Simulation summary

Calculations on the (10-10) surface of Ir5Co (P-62m) (16.1 Å film) with rMS-RPBEl (remark: not the ground state) yield a magnetic moment per atom of 0.33 Bohr magnetons per atom.
Calculations on a sheet of SnPtSSe3 (Cm) (1 layer) with LDA (remark: doubtful) yield a VBM depth below vacuum of 5.85 eV.
Calculations on a neutral oxygen monovacancy (next to 3 Mg and 1 Sn) in Mg3CdSn2O8 (Imm2, no. 44) (28 atoms/cell) with HSE06 yield a calculated largest energy gap near the Fermi level of 2.282 eV and a calculated HOMO-LUMO gap of 2.282 eV.
Calculations on a neutral tin interstitial in CuSnSbSe3 (P21/m, no. 11) (24 atoms/cell) with SCAN+rVV10 yield a calculated HOMO-LUMO gap of 0.000 eV.
Calculations on CoAg3Cu2 (P3m1, no. 156) with EAM (force field) yield a bulk modulus B_0 of 122 GPa.
With TPSSh, we obtain for a lead-on-indium substitution (site 2 of 2) in In4GaAlN6 (R3, no. 146) (1-in-8 replacement) (remark: doubtful: the moment doesn't fit the electron count, so bands are partly filled on this k-mesh) a calculated HOMO-LUMO gap of 0.000 eV, a net spin magnetic moment per cell of 0.500 μB and a largest local spin magnetic moment μ_spin of 0.090 μB.
With SCAN+rVV10, we obtain for Al2B3As3Sb2 (C2, no. 5) a N(E) within ~0.4 eV of E_F of 0.080 states/eV per atom.
Calculations on a neutral oxygen monovacancy (site 3 of 7) in Al2GeSiO7 (Cc, no. 9) (44-site supercell, all Δμ = 0 relative to the elemental phases) with HSE06 yield a formation energy of 6.51 eV.
With SG4, we obtain for a neutral tellurium monovacancy (next to 2 Sn, 1 Te and 1 Ti) in TiSn3S4Te4 (C2/m, no. 12) (36-site supercell, all Δμ = 0 relative to the elemental phases) (remark: doubtful: it includes the strain energy of another functional's geometry) a formation energy of 0.62 eV.
With HSE06, we obtain for a neutral Hg vacancy (site 1 of 2) in Hg2Zn5S6Te (R3m) (42-atom cell, from the pure elements) (remark: doubtful: it includes the strain energy of another functional's geometry) a formation energy of 2.56 eV.
With PBEsol, we obtain for Re substituting for Cd in CdAs2 (I4122) (1 in 8) (remark: doubtful: the moment doesn't fit the electron count, so bands are partly filled on this k-mesh) a net spin magnetic moment per cell of 0.502 μB and a largest local spin magnetic moment μ_spin of 0.216 μB.
With PBEsol, we obtain for a chromium-on-iron substitution (site 2 of 2) in MnFe6Ge (P-6m2, no. 187) (1-in-18 replacement) (remark: doubtful) an a of 4.985 Å, a unit-cell edge length c of 4.011 Å, an average nearest-neighbor distance at the 12-coordinate dopant site of 2.483 Å and a relative change in mean atomic volume of 0.924 %.